At the GGA-PBEsol level, Cd3La6Zn (Amm2, No. 38) shows an energy of formation of -0.23 eV/atom.

According to GGA-PBEsol, CaCu4Zn2 (I4/mmm, No. 139) has a lowest optical phonon at the zone centre (negative if imaginary) of 97.76 cm⁻¹, a resistivity from phonons at 300 K (in the basal plane) of 10.47 μΩ cm, a resistivity from phonons at 300 K (along c) of 11.11 μΩ cm, an electron-phonon coupling constant λ of 0.310 and an electrons' mean free path at 300 K of 11.60 nm.

According to PET-OMat-S (machine-learned potential), CaMn2Bi2 (P21/m) (remark: not the ground state; without LO-TO splitting) has a top optical phonon of 198 cm-1.

According to HSE06+D3(BJ), AlHf2N4Y3 (Cm, No. 8) has a volume of 14.9 Å³/atom.

At the HSE level, MgPbGeO4 (Pmc21) (remark: without LO-TO splitting) shows a top optical phonon of 592 cm-1.

According to GGA-PBEsol, CoAgTe4 (P2/m) (at 1 GPa) (remark: without LO-TO splitting) has a top optical phonon of 246 cm-1.

At the HSE level, CoPb2 (I4/mcm, No. 140) shows a density of states within about 0.4 eV of the Fermi level of 0.469 states/eV per atom and a highest zone-centre vibration of the computed cell of 140.1 cm⁻¹.

At the GGA-PBEsol level, GaSc2Al2N5 (C2) shows a shear modulus (Hill average) of 65.00 GPa, a Young's modulus (Hill average) of 173.3 GPa, a highest zone-centre vibration of the computed cell of 666.5 cm⁻¹, an energy of mixing from GaAl4N5 and GaSc4N5 in the I-4 structure of 42.51 meV/atom, a Poisson's ratio (Hill average) of 0.333 and a longitudinal speed of sound in a polycrystal of 8.149 km/s.

At the r2SCAN+rVV10 level, AuPd2V (P4/mmm, No. 123) shows a computed band gap of 0.00 eV.

According to r²SCAN, In5N2PAs2 (Cm) has a mean distance from As to its 4 nearest neighbours of 2.602 Å.

At the HSE level, pyrochlore Lu2O7Ti2 (Fd-3m, No. 227) (at p = 3 GPa) shows a computed band gap of 4.33 eV.

At the rigid-ion Morse (force field) level, MgO5Zr2 (Cmcm, No. 63) shows a volume of 13.8 Å³/atom.

At the GGA-PBEsol level, BaLa2O3 (P-3m1, No. 164) shows a lattice constant a of 3.657 Å, a lattice constant c of 9.138 Å, a density of 7.266 g/cm³ and a mean distance to the nearest neighbour of 2.554 Å.

According to r²SCAN, SiTa3 (I4/mmm, No. 139) has an energy of formation of -0.10 eV/atom. Experiment gives SiTa3 (P42/n) a formation enthalpy of -36.9 kcal/mol (298 K).

According to HSE, CaGe2PtSi (I4mm, No. 107) (+1.2% isotropic strain within the (110) plane) has a lowest optical phonon at the zone centre (negative if imaginary) of 103.0 cm⁻¹.

According to r²SCAN, Al3InN3P (Pm, No. 6) has a lowest optical phonon at the zone centre (negative if imaginary) of 111.3 cm⁻¹.